Calculated properties

crystal & symmetry & theory & elastic Debye temperature [K] \\
\hline
trigonal Ba$_2$SeH$_2$ & P$\bar{3}$m1, #164 & HSE06 & 233.6 \\
orthorhombic ordered Cs$_2$AuP$_{0.5}$As$_{0.5}$ & Amm2, #38 & PET-MAD-S 1.6 (machine-learned potential) & 106.8 \\
tetragonal BaPbCl$_4$ & P4/mmm, #123 & optB88-vdW & 166.8 \\
tetragonal ordered CuS$_{0.5}$Te$_{0.5}$ & P$\bar{4}$m2, #115 & LDA & 163.4 \\
Sn2PbSi & C2 & PBEsol & 196.8 \\
MgLi2SiSSe3 & Cm & PBEsol & 264.0 \\
AlB3P4 & R3m & PBEsol & 714.5 \\
tetragonal ordered NaMg$_{0.5}$Zn$_{0.5}$As & P$\bar{4}$m2, #115 & PBEsol & 298.2 \\
orthorhombic Pt$_2$PdAl & Fmmm, #69 & PBEsol & 299.8 \\
Ta2WNi & P4/mmm & PBEsol & 273.0 \\
CaLa2SnO6 & R3 & PBEsol & 400.0 \\
monoclinic PbZn$_3$TeS$_3$ & Pm, #6 & MACE-MPA-0 (machine-learned potential) & 187.4 \\
orthorhombic SrAg$_2$AlGe & Imm2, #44 & PBEsol & 251.2 \\
monoclinic ordered Mg$_{0.25}$Cd$_{0.25}$Hg$_{0.5}$Se & Pm, #6 & PBEsol & 164.5 \\
orthorhombic Sr$_3$SiO & Imma, #74 & MACE-MPA-0 (machine-learned potential) & 316.6 \\
orthorhombic ordered In$_{0.5}$Al$_{0.5}$As$_{0.25}$Sb$_{0.75}$ & Pmm2, #25 & PET-OMat-S (machine-learned potential) & 234.5 \\
tetragonal MoPt$_2$Ag & P4/mmm, #123 & HSE12s & 318.0 \\
monoclinic RbO$_3$Cl & P2$_1$/m, #11 & PBEsol & 195.2 \\
monoclinic Hg$_3$SSe$_2$ & Cc, #9 & Stillinger-Weber (force field) & 176.9 \\
cubic IrGa$_2$ & Fm$\bar{3}$m, #225 & PBEsol & 211.8 \\
tetragonal Pd$_2$AuAl & P4/mmm, #123 & HSE06 & 272.0 \\
Rh2PtIn & P4/mmm & PBEsol & 328.4 \\
tetragonal ordered Ga$_{0.2}$Al$_{0.8}$As & I$\bar{4}$, #82 & PET-MAD-S 1.6 (machine-learned potential) & 367.8 \\
monoclinic ordered MgLaAuSi$_{1.5}$Ge$_{0.5}$ & C2, #5 & PBEsol & 304.7 \\
orthorhombic Cs$_2$K$_2$H$_3$Br & Pmmm, #47 & PET-MAD-S 1.6 (machine-learned potential) & 171.0 \\
tetragonal LuBiV$_2$O$_8$ & I$\bar{4}$m2, #119 & PET-OMAD-S (machine-learned potential) & 371.4 \\
trigonal Mg$_2$CdP$_2$ & P3m1, #156 & PBEsol & 336.5 \\
Zn2SnGeN4 & I-4 & PBEsol & 507.4 \\
La4Sc4SeS & C2/m & PBEsol & 164.9 \\
orthorhombic La$_3$NAs$_2$ & Immm, #71 & HSE06 & 297.4 \\
tetragonal CsMgH$_2$F & P4/mmm, #123 & PBEsol & 387.0 \\
tetragonal Zn$_5$Al$_2$S$_8$ & I$\bar{4}$m2, #119 & PBEsol & 368.2 \\